Computed values

r2SCAN gives rhombohedral CaC$_{6}$ a Ca phonon band center of 157 1/cm and a C phonon band center of 845 1/cm.
r²SCAN+rVV10 gives MgZnSe2 (Pmc21) a Mg phonon band center of 255 1/cm, a Zn phonon band center of 143 1/cm and a Se phonon band center of 147 1/cm.
r²SCAN+rVV10 gives Ba$_{2}$BiMnS$_{5}$ (Cmc2$_{1}$) a DOS-weighted average phonon frequency ω$_{av}$ of 155 1/cm, a θ$_{D}$ (from mean phonon frequency) of 297 K, a largest frequency gap in the phonon band structure of 58 1/cm, a zero-point energy correction of 28.8 meV/atom and a gravimetric heat capacity at constant volume (298 K) of 0.303 J g⁻¹ K⁻¹.
r²SCAN+U predicts that Mn2Pt2O7 (Fd-3m) has a DOS-weighted average phonon frequency ω$_{av}$ of 372 1/cm, a θ$_{D}$ (from mean phonon frequency) of 714 K, a largest frequency gap in the phonon band structure of 100 1/cm, a zero-point energy correction of 69.2 meV/atom and a gravimetric heat capacity at constant volume (298 K) of 0.337 J g⁻¹ K⁻¹.
r²SCAN+rVV10 predicts that C$_{12}$H$_{8}$MnN$_{2}$O$_{4}$ (C2/c) has a N phonon band center of 712 1/cm, a H phonon band center of 1679 1/cm, a Mn phonon band center of 175 1/cm, a C phonon band center of 878 1/cm and an O phonon band center of 487 1/cm.
r2SCAN predicts that Na2Ba2B10O17(OH)2 (C2) has a Na phonon band center of 156 1/cm, a Ba phonon band center of 108 1/cm, a H phonon band center of 1685 1/cm, a B phonon band center of 881 1/cm and an O phonon band center of 562 1/cm.
r²SCAN+rVV10 predicts that cadmium sulfide (P6$_{3}$mc) has a Cd phonon band center of 100 1/cm and a S phonon band center of 249 1/cm.
r2SCAN predicts that Sr$_{3}$Ga$_{2}$N$_{4}$ (Pnna) has a Sr phonon band center of 132 1/cm, a Ga phonon band center of 224 1/cm and a N phonon band center of 426 1/cm.
r2SCAN predicts that Ta$_{12}$O$_{29}$ (C2/m) has a Ta phonon band center of 187 1/cm and an O phonon band center of 442 1/cm.
r²SCAN+U gives CaMnO3 (Pnma) a Ca phonon band center of 223 1/cm, a Mn phonon band center of 325 1/cm and an O phonon band center of 430 1/cm.
r2SCAN predicts that TiCr2AlC2 (P63/mmc) has a Ti phonon band center of 319 1/cm, a Cr phonon band center of 265 1/cm, an Al phonon band center of 256 1/cm and a C phonon band center of 617 1/cm.
r2SCAN gives MgPd$_{3}$O$_{6}$ (Cmmm) a Mg phonon band center of 236 1/cm, a Pd phonon band center of 248 1/cm and an O phonon band center of 501 1/cm.
r2SCAN gives MgMn$_{5}$Se$_{6}$ (C2/m) a Mg phonon band center of 200 1/cm, a Mn phonon band center of 124 1/cm and a Se phonon band center of 129 1/cm.
r2SCAN gives BaIr2In9 (P6/mmm) a Ba phonon band center of 50 1/cm, an Ir phonon band center of 120 1/cm and an In phonon band center of 107 1/cm.
r²SCAN+U predicts that BaNi(PO$_{4}$)$_{2}$ (P$\bar{3}$) has a Ba phonon band center of 91 1/cm, a Ni phonon band center of 362 1/cm, a P phonon band center of 610 1/cm and an O phonon band center of 510 1/cm.
r2SCAN predicts that Gd$_{2}$VO$_{4}$(AsO$_{4}$) (I$\bar{4}$m2) has a Gd phonon band center of 137 1/cm, a V phonon band center of 432 1/cm, an As phonon band center of 338 1/cm and an O phonon band center of 440 1/cm.